## amorphous Al2O3 with 7.2 OH per nm², reaction SiHCl3 → SiHCl2* + Cl*, 1.11 nm² cell
r2SCAN+rVV10 results
remark: one patch of a glass that a learned potential made; other bonds change too; the slab has a lower form
dTS(Si–O) of the bond formed in the reaction: 1.68 Å
dTS(Cl–Al) of the bond formed in the reaction: 3.04 Å
dTS(Si–Cl) of the bond cleaved in the reaction: 2.71 Å
lower bound on the imaginary frequency along the reaction coordinate at the transition state: 78 cm-1

## Si(100)-2×1:H, with a single H on every dimer atom, reaction Si-H* + Si(nPr)(OMe)3 → Si-OMe* + SiH(nPr)(OMe)2 (Si(nPr)(OMe)3 = trimethoxy(propyl)silane), cell footprint 1.18 nm²
r2SCAN+rVV10 results
dTS(Si–O) of the bond formed in the reaction: 1.84 Å
dTS(Si–H) of the bond formed in the reaction: 1.78 Å
dTS(Si–H) of the bond cleaved in the reaction: 1.68 Å
dTS(Si–O) of the bond cleaved in the reaction: 1.81 Å
lower bound on the imaginary frequency along the reaction coordinate at the transition state: 31 cm-1
ZPE contribution to the energy of the transition state measured from the separated reactants: 0.06 eV

## α-cristobalite SiO2(101) with 4.9 single silanols per nm², reaction O-SiMe3* + Si2Cl6 → O-Si(SiCl3)Cl2* + SiMe3Cl (inhibitor's displacement; following O-H* + SiMe3(NMe2) → O-SiMe3* + HNMe2; the grafted Si is bonded to one O of the surface; SiCl3 = trichlorosilyl), 1.63 nm² cell
r2SCAN+rVV10 results
d(Si–O) at the TS (bond formed): 1.76 Å
d(Si–Cl) at the TS (bond formed): 2.78 Å
TS bond length of the Si–O bond that is cleaved: 2.40 Å
TS bond length of the Si–Cl bond that is cleaved: 2.21 Å
lower-bound estimate of the transition structure's imaginary frequency: 139 cm-1

## H-terminated Si0.5Ge0.5(100)-(2×1) with one H per dimer atom, etch step (*Ge)2(*GeH)Si(OH) + H2O(g) → (*Ge)2Si(OH)2 + *GeH2 (H2O breaking the Si-Ge dimer bond), at the Si atom initially bonded to one O (1.66 Å) and three Ge (2.39, 2.39, 2.46 Å), 2.46 Å bond cleaved, 1.22 nm² surface cell
r2SCAN+rVV10 results
remark: one random arrangement of the alloy
Si-O distance at the transition state (a bond that the reaction forms): 1.88 Å
Ge-H distance at the transition state (a bond that the reaction forms): 2.35 Å
scissile O–H bond length in the transition structure: 0.99 Å
scissile Si–Ge bond length in the transition structure: 3.11 Å

## amorphous HfO2 with 6.7 OH per nm², reaction C3H9Si* + H2O → C3H10OSi + H* at a full inhibitor layer of hexamethyldisilazane (bound by SiMe3(NHSiMe3) + H* → SiC3H9* + SiC3H11N; 2.5 per nm²), 1.19 nm² cell
r2SCAN+rVV10 results
remark: one patch of a glass that a learned potential made
dTS(Si–O) of the bond formed in the reaction: 2.01 Å
dTS(H–O) of the bond formed in the reaction: 1.01 Å
dTS(O–H) of the bond cleaved in the reaction: 1.55 Å
dTS(Si–O) of the bond cleaved in the reaction: 1.82 Å
lower bound on the imaginary frequency along the reaction coordinate at the transition state: 175 cm-1

## amorphous MoO3 slab with a surface OH density of 4.1 per nm², modeling the native oxide on molybdenum, reaction SiMe2(NMe2)2 → SiMe2(NMe2)* + NMe2* (SiMe2(NMe2)2 = bis(dimethylamino)dimethylsilane), cell footprint 1.46 nm²
r2SCAN+rVV10 results
remark: a structure isn't fully relaxed; one patch of a glass that a learned potential made
dTS(Si–O) of the bond formed in the reaction: 1.87 Å
dTS(N–Mo) of the bond formed in the reaction: 2.18 Å
dTS(Si–N) of the bond cleaved in the reaction: 2.15 Å
lower bound on the imaginary frequency along the reaction coordinate at the transition state: 60 cm-1